{"formula": "La6AuGa", "sg": "C2/m, No. 12", "case": "Zn atom occupying a Ga lattice site (Zn_Ga), 1 of 4 replaced", "xc": "r2SCAN+rVV10+SOC", "remark": "doubtful: the cells may differ in a second way, such as a distortion that only some of them made, so their differences needn't come from the stated change", "density of states within about 0.4 eV of the Fermi level [states/eV per atom]": 1.144}
{"formula": "ordered Sr1.5Ca0.5Zn", "sg": "P4mm, No. 99", "case": "(110) surface, 10.9-Å-thick slab", "xc": "r2SCAN+SOC", "computed band gap [eV]": 0.00}
{"formula": "HfTe", "sg": "P-6m2, No. 187", "case": "neutral Hf self-interstitial (Hf_i), 36-atom supercell, Te-rich conditions", "xc": "DFT (r2SCAN)", "defect formation energy [eV]": 7.07}
{"formula": "Ru2Co", "sg": "P-3m1", "case": "(0001) surface, 12.6 Å film", "xc": "DFT (LDA)", "net moment [μB/atom]": 0.17}
{"formula": "CoPdNi", "sg": "C2/m, No. 12", "case": "(100) surface, 10.6-Å-thick slab", "xc": "r2SCAN+rVV10", "density of states within about 0.2 eV of the Fermi level [states/eV per atom]": 0.879, "spin polarisation near the Fermi level [%]": -69.03, "largest spin moment on one atom [μB]": 2.128}
{"formula": "Rh3Pt", "sg": "P63/mmc", "case": "(0001) surface, 6.6 Å film", "xc": "WC", "remark": "doubtful: it includes the strain energy of another functional's geometry", "surface energy [J/m2]": 2.13}
{"formula": "magnesium aluminium oxide spinel", "xc": "PBEsol+U+SOC", "computed widest gap near the Fermi level [eV]": 5.212, "computed gap between filled and empty levels [eV]": 5.212}
{"formula": "ordered HfSe1.5Te0.5", "sg": "Pm, No. 6", "case": "2D sheet, 1L nanosheet", "xc": "HSE06+D3", "computed band gap [eV]": 0.61}
{"formula": "B2 ScIr", "case": "(110) surface, 13.5-Å-thick slab", "xc": "r2SCAN+rVV10", "work function [eV]": 4.32}
{"formula": "tetragonal silicon(IV) sulfide", "sg": "I-42d, No. 122", "case": "Pd atom occupying a Si lattice site (Pd_Si), 1 of 8 replaced", "xc": "B1WC", "computed widest gap near the Fermi level [eV]": 1.999, "computed gap between filled and empty levels [eV]": 1.133, "net spin moment of the cell [μB]": 2, "largest spin moment on one atom [μB]": 0.575}
{"formula": "ordered PuSe0.25S0.75", "sg": "Pm-3m, No. 221", "case": "neutral Pu vacancy defect (Vac_Pu) (next to 6 S), 32-atom host supercell", "xc": "hybrid DFT (HSE06)", "net spin moment of the cell [μB]": 80.01, "largest spin moment on one atom [μB]": 4.880}
{"formula": "Y4Pd3Cu", "sg": "Pmm2, No. 25", "case": "neutral Y vacancy defect (Vac_Y) (next to 1 Cu and 6 Pd), 32-atom host supercell", "xc": "OFR2", "density of states within about 0.4 eV of the Fermi level [states/eV per atom]": 0.686}
{"formula": "Zr3TiCo4Ge4", "sg": "Cm, No. 8", "xc": "PET-OMat-S (machine-learned potential)", "transverse speed of sound in a polycrystal [km/s]": 2.854, "elastic Debye temperature [K]": 380.9}
{"formula": "SrBiBS4", "sg": "P-1", "case": "neutral H interstitial, 28-atom cell, from the pure elements", "xc": "r2SCAN+rVV10", "remark": "doubtful: it includes the strain energy of another functional's geometry", "defect formation energy [eV]": 1.48}
{"formula": "CoPt2Pd", "sg": "R-3m, No. 166", "xc": "HSE12", "computed band gap [eV]": 0.00}
{"formula": "tungsten tetrachloride oxide", "sg": "I4, No. 79", "case": "Ta atom occupying a W lattice site (Ta_W), 1 of 5 replaced", "xc": "LDA+U", "remark": "doubtful", "net spin moment of the cell [μB]": 0.009, "largest spin moment on one atom [μB]": 0.001}